Q: What does DFT-r2SCAN give for Zr$_{2}$BaF$_{10}$ [C2/c, no. 15]?
A: The main component V$_{zz}$ of the EFG tensor at Ba is -1.53 ×10²¹ V/m², the EFG asymmetry parameter η at the Ba site is 0.75, the magnitude of e²qQ/h at the Ba site is 8.74 MHz, the position of the highest-frequency peak in the barium NQR spectrum is 4.77 MHz, the main component V$_{zz}$ of the EFG tensor at Zr is 4.97 ×10²¹ V/m² and the EFG asymmetry parameter η at the Zr site is 0.74.

Task: estimate the DFT-r2SCAN result for Pd$_{4}$Mg$_{3}$Ca [P4/mmm, no. 123].
Answer: main component V$_{zz}$ of the EFG tensor at Ca -0.01 ×10²¹ V/m², main component V$_{zz}$ of the EFG tensor at Pd -3.63 ×10²¹ V/m², EFG asymmetry parameter η at the Pd site 0.53, magnitude of e²qQ/h at the Pd site 58.0 MHz and position of the highest-frequency peak in the palladium NQR spectrum 16.6 MHz

Q: What does DFT-r2SCAN give for Zr8Cu3Zn [P4/mmm]?
A: The main component V$_{zz}$ of the EFG tensor at Zn is -0.92 ×10²¹ V/m², the EFG asymmetry parameter η at the Zn site is 0.00, the magnitude of e²qQ/h at the Zn site is 2.72 MHz and the position of the highest-frequency peak in the zinc NQR spectrum is 0.817 MHz.

Task: estimate the r2SCAN+rVV10 result for K2LiInBr6 [P21/c].
Answer: main component V$_{zz}$ of the EFG tensor at K -0.56 ×10²¹ V/m², EFG asymmetry parameter η at the K site 0.48, magnitude of e²qQ/h at the K site 0.816 MHz, position of the highest-frequency peak in the potassium NQR spectrum 0.423 MHz, main component V$_{zz}$ of the EFG tensor at Li 0.013 ×10²¹ V/m² and EFG asymmetry parameter η at the Li site 0.71

Q: What does DFT-r2SCAN give for ZnAl2S4 [I-4]?
A: The main component V$_{zz}$ of the EFG tensor at Zn is 1.14 ×10²¹ V/m², the EFG asymmetry parameter η at the Zn site is 0.00, the magnitude of e²qQ/h at the Zn site is 3.36 MHz, the position of the highest-frequency peak in the zinc NQR spectrum is 1.01 MHz, the main component V$_{zz}$ of the EFG tensor at S is -7.69 ×10²¹ V/m² and the EFG asymmetry parameter η at the S site is 0.16.

Q: What does DFT-r2SCAN give for Mn$_{2}$AgSe$_{4}$ [Fd$\bar{3}$m, no. 227]?
A: The main component V$_{zz}$ of the EFG tensor at Ag is 0.00 ×10²¹ V/m², the main component V$_{zz}$ of the EFG tensor at Mn is -0.96 ×10²¹ V/m², the EFG asymmetry parameter η at the Mn site is 0.00, the magnitude of e²qQ/h at the Mn site is 7.64 MHz, the position of the highest-frequency peak in the manganese NQR spectrum is 2.29 MHz and the main component V$_{zz}$ of the EFG tensor at Se is 1.23 ×10²¹ V/m².

Task: estimate the r2SCAN+rVV10 result for Cd$_{3}$GeBr$_{8}$ [R$\bar{3}$m, no. 166].
Answer: main component V$_{zz}$ of the EFG tensor at Cd 0.71 ×10²¹ V/m², EFG asymmetry parameter η at the Cd site 0.46, main component V$_{zz}$ of the EFG tensor at Ge 0.77 ×10²¹ V/m², EFG asymmetry parameter η at the Ge site 0.00, magnitude of e²qQ/h at the Ge site 3.66 MHz and position of the highest-frequency peak in the germanium NQR spectrum 0.610 MHz

Q: What does DFT-r2SCAN give for Sn$_{3}$GaCu$_{4}$Ca$_{2}$ [P$\bar{4}$m2, no. 115]?
A: The main component V$_{zz}$ of the EFG tensor at Ca is 1.00 ×10²¹ V/m², the EFG asymmetry parameter η at the Ca site is 0.26, the magnitude of e²qQ/h at the Ca site is 0.988 MHz, the position of the highest-frequency peak in the calcium NQR spectrum is 0.210 MHz, the main component V$_{zz}$ of the EFG tensor at Ga is -4.33 ×10²¹ V/m² and the EFG asymmetry parameter η at the Ga site is 0.00.

Q: What does DFT-r2SCAN give for SnSc$_{4}$SbN$_{2}$ [P$\bar{6}$m2, no. 187]?
A: The main component V$_{zz}$ of the EFG tensor at Sn is -33.6 ×10²¹ V/m², the EFG asymmetry parameter η at the Sn site is 0.00, the main component V$_{zz}$ of the EFG tensor at Sb is -28.8 ×10²¹ V/m², the EFG asymmetry parameter η at the Sb site is 0.00, the magnitude of e²qQ/h at the Sb site is 378 MHz and the position of the highest-frequency peak in the antimony NQR spectrum is 114 MHz.

Task: estimate the DFT-r2SCAN result for FeMn$_{2}$Si [Pmmm, no. 47].
Answer: main component V$_{zz}$ of the EFG tensor at Fe -4.26 ×10²¹ V/m², EFG asymmetry parameter η at the Fe site 0.12, main component V$_{zz}$ of the EFG tensor at Si 0.74 ×10²¹ V/m² and EFG asymmetry parameter η at the Si site 0.81

Task: estimate the DFT-r2SCAN result for ZnBaPF [P4/nmm, no. 129].
Answer: main component V$_{zz}$ of the EFG tensor at Ba -1.06 ×10²¹ V/m², EFG asymmetry parameter η at the Ba site 0.00, magnitude of e²qQ/h at the Ba site 6.03 MHz, position of the highest-frequency peak in the barium NQR spectrum 3.02 MHz, main component V$_{zz}$ of the EFG tensor at Zn -0.033 ×10²¹ V/m² and EFG asymmetry parameter η at the Zn site 0.00

Task: estimate the DFT-r2SCAN result for Sc5ZrAs6 [C2/m].
Answer: main component V$_{zz}$ of the EFG tensor at Zr 0.15 ×10²¹ V/m², EFG asymmetry parameter η at the Zr site 0.29, magnitude of e²qQ/h at the Zr site 0.625 MHz and position of the highest-frequency peak in the zirconium NQR spectrum 0.184 MHz

Q: What does DFT-r2SCAN give for Fr3WH7 [Fmm2]?
A: The main component V$_{zz}$ of the EFG tensor at W is 19.1 ×10²¹ V/m² and the EFG asymmetry parameter η at the W site is 0.10.

Q: What does DFT-r2SCAN give for Nb6Co16Ge7 [Fm-3m]?
A: The main component V$_{zz}$ of the EFG tensor at Nb is 1.62 ×10²¹ V/m², the EFG asymmetry parameter η at the Nb site is 0.00, the magnitude of e²qQ/h at the Nb site is 12.5 MHz and the position of the highest-frequency peak in the niobium NQR spectrum is 2.09 MHz.

Task: estimate the DFT-r2SCAN result for Mn2Au3Zn [Cmmm].
Answer: main component V$_{zz}$ of the EFG tensor at Zn -0.54 ×10²¹ V/m², EFG asymmetry parameter η at the Zn site 0.20, magnitude of e²qQ/h at the Zn site 1.58 MHz and position of the highest-frequency peak in the zinc NQR spectrum 0.470 MHz

Q: What does DFT-r2SCAN give for AlFePu [C2/m, no. 12]?
A: The main component V$_{zz}$ of the EFG tensor at Fe is 9.32 ×10²¹ V/m², the EFG asymmetry parameter η at the Fe site is 0.40, the main component V$_{zz}$ of the EFG tensor at Al is 1.93 ×10²¹ V/m², the EFG asymmetry parameter η at the Al site is 0.65, the magnitude of e²qQ/h at the Al site is 6.83 MHz and the position of the highest-frequency peak in the aluminum NQR spectrum is 1.91 MHz.

Task: estimate the DFT-r2SCAN result for ZnAuAg$_{2}$Ba [Imm2, no. 44].
Answer: main component V$_{zz}$ of the EFG tensor at Ba 3.09 ×10²¹ V/m², EFG asymmetry parameter η at the Ba site 0.31, magnitude of e²qQ/h at the Ba site 17.6 MHz, position of the highest-frequency peak in the barium NQR spectrum 8.95 MHz, main component V$_{zz}$ of the EFG tensor at Zn -1.44 ×10²¹ V/m² and EFG asymmetry parameter η at the Zn site 0.77

Q: What does DFT-r2SCAN give for BaSrGa2Si2 [P-3m1]?
A: The main component V$_{zz}$ of the EFG tensor at Si is -1.46 ×10²¹ V/m² and the EFG asymmetry parameter η at the Si site is 0.00.

Q: What does r2SCAN+rVV10 give for Fe(C4H4N8)(SCN)2·2H2O [P-1]?
A: The main component V$_{zz}$ of the EFG tensor at Fe is 5.76 ×10²¹ V/m², the EFG asymmetry parameter η at the Fe site is 0.14, the main component V$_{zz}$ of the EFG tensor at O is -12.8 ×10²¹ V/m², the EFG asymmetry parameter η at the O site is 0.62, the magnitude of e²qQ/h at the O site is 7.90 MHz and the position of the highest-frequency peak in the oxygen NQR spectrum is 2.22 MHz.

Q: What does DFT-r2SCAN give for BiAg$_{5}$S$_{4}$ [Pmmn, no. 59]?
A: The main component V$_{zz}$ of the EFG tensor at Bi is -25.0 ×10²¹ V/m², the EFG asymmetry parameter η at the Bi site is 0.73, the magnitude of e²qQ/h at the Bi site is 255 MHz and the position of the highest-frequency peak in the bismuth NQR spectrum is 40.7 MHz.

Q: What does DFT-r2SCAN give for TbPd2Si2 [I4/mmm]?
A: The main component V$_{zz}$ of the EFG tensor at Pd is 1.12 ×10²¹ V/m², the EFG asymmetry parameter η at the Pd site is 0.00, the magnitude of e²qQ/h at the Pd site is 17.9 MHz, the position of the highest-frequency peak in the palladium NQR spectrum is 5.38 MHz, the main component V$_{zz}$ of the EFG tensor at Si is 0.73 ×10²¹ V/m² and the EFG asymmetry parameter η at the Si site is 0.00.

Q: What does DFT-r2SCAN give for Zn$_{2}$CoTi$_{3}$ [P4/mmm, no. 123]?
A: The main component V$_{zz}$ of the EFG tensor at Co is -0.26 ×10²¹ V/m², the EFG asymmetry parameter η at the Co site is 0.00, the magnitude of e²qQ/h at the Co site is 2.62 MHz, the position of the highest-frequency peak in the cobalt NQR spectrum is 0.561 MHz, the main component V$_{zz}$ of the EFG tensor at Zn is -1.16 ×10²¹ V/m² and the EFG asymmetry parameter η at the Zn site is 0.00.

Task: estimate the r2SCAN+rVV10 result for URb$_{2}$Sb$_{2}$S$_{6}$ [C2/m, no. 12].
Answer: main component V$_{zz}$ of the EFG tensor at Rb -5.42 ×10²¹ V/m², EFG asymmetry parameter η at the Rb site 0.19, magnitude of e²qQ/h at the Rb site 17.5 MHz, position of the highest-frequency peak in the rubidium NQR spectrum 8.79 MHz, main component V$_{zz}$ of the EFG tensor at Sb -2.84 ×10²¹ V/m² and EFG asymmetry parameter η at the Sb site 0.46

Q: What does DFT-r2SCAN give for CuAg$_{2}$Sb [P4/mmm, no. 123]?
A: The main component V$_{zz}$ of the EFG tensor at Sb is 3.60 ×10²¹ V/m², the EFG asymmetry parameter η at the Sb site is 0.00, the magnitude of e²qQ/h at the Sb site is 47.3 MHz and the position of the highest-frequency peak in the antimony NQR spectrum is 14.2 MHz.

Task: estimate the r2SCAN+rVV10 result for BiMnK [P4/nmm, no. 129].
Answer: main component V$_{zz}$ of the EFG tensor at K 0.24 ×10²¹ V/m², EFG asymmetry parameter η at the K site 0.00, magnitude of e²qQ/h at the K site 0.348 MHz, position of the highest-frequency peak in the potassium NQR spectrum 0.174 MHz, main component V$_{zz}$ of the EFG tensor at Mn 1.06 ×10²¹ V/m² and EFG asymmetry parameter η at the Mn site 0.00

Q: What does r2SCAN+U give for Cr(SeO3)F [P-1]?
A: The main component V$_{zz}$ of the EFG tensor at F is 14.2 ×10²¹ V/m² and the EFG asymmetry parameter η at the F site is 0.09.

Task: estimate the DFT-r2SCAN result for PdNbZrHf [P4mm, no. 99].
Answer: main component V$_{zz}$ of the EFG tensor at Pd -10.1 ×10²¹ V/m², EFG asymmetry parameter η at the Pd site 0.00, magnitude of e²qQ/h at the Pd site 160 MHz and position of the highest-frequency peak in the palladium NQR spectrum 48.1 MHz

Task: estimate the DFT-r2SCAN result for Rh$_{3}$Mg$_{9}$La [C2/m, no. 12].
Answer: main component V$_{zz}$ of the EFG tensor at La 7.17 ×10²¹ V/m², EFG asymmetry parameter η at the La site 0.30, magnitude of e²qQ/h at the La site 35.7 MHz and position of the highest-frequency peak in the lanthanum NQR spectrum 7.58 MHz

Q: What does r2SCAN+rVV10 give for Mo$_{2}$WSe$_{4}$S$_{2}$ [P3m1, no. 156]?
A: The main component V$_{zz}$ of the EFG tensor at W is -19.1 ×10²¹ V/m² and the EFG asymmetry parameter η at the W site is 0.00.

Q: What does DFT-r2SCAN give for Ca2Ir2Sn2B [C2/m]?
A: The main component V$_{zz}$ of the EFG tensor at Ca is 1.10 ×10²¹ V/m², the EFG asymmetry parameter η at the Ca site is 0.29, the magnitude of e²qQ/h at the Ca site is 1.08 MHz, the position of the highest-frequency peak in the calcium NQR spectrum is 0.230 MHz, the main component V$_{zz}$ of the EFG tensor at Sn is 15.9 ×10²¹ V/m² and the EFG asymmetry parameter η at the Sn site is 0.72.

Q: What does DFT-r2SCAN give for BiGa2OF7 [Imm2]?
A: The main component V$_{zz}$ of the EFG tensor at Bi is -44.2 ×10²¹ V/m², the EFG asymmetry parameter η at the Bi site is 0.73, the magnitude of e²qQ/h at the Bi site is 451 MHz, the position of the highest-frequency peak in the bismuth NQR spectrum is 71.8 MHz, the main component V$_{zz}$ of the EFG tensor at Ga is 6.11 ×10²¹ V/m² and the EFG asymmetry parameter η at the Ga site is 0.58.

Q: What does DFT-r2SCAN give for SnSrBa [Pnma, no. 62]?
A: The main component V$_{zz}$ of the EFG tensor at Ba is 4.52 ×10²¹ V/m², the EFG asymmetry parameter η at the Ba site is 0.60, the magnitude of e²qQ/h at the Ba site is 25.8 MHz, the position of the highest-frequency peak in the barium NQR spectrum is 13.6 MHz, the main component V$_{zz}$ of the EFG tensor at Sr is 2.10 ×10²¹ V/m² and the EFG asymmetry parameter η at the Sr site is 0.25.